First-principles data

According to HSE06, α-Bi2Ti4O11 has a minimum vertical separation between the two lowest conduction bands near the CBM (HSE06, up to 5 eV) of 0.00 eV.